Computed values

We ran DFT-r2SCAN on CdI2-type PdTe2 (-3% (0001) biaxial strain, out-of-plane dimension fixed) and found that its density of states within about 0.2 eV of the Fermi energy is 0.468 states/eV per atom, its E_strained − E_unstrained is 24.70 meV per atom and its mean biaxial stress (tension positive) is -5.541 GPa.
When GeCSi6 (R3, no. 146) ((0001) plane strained biaxially by -2%) is calculated with GFN1-xTB (tight binding), the density of states within about 0.2 eV of the Fermi energy is 0.238 states/eV per atom, the E_strained − E_unstrained is 6.088 meV per atom and the mean biaxial stress (tension positive) is -2.780 GPa.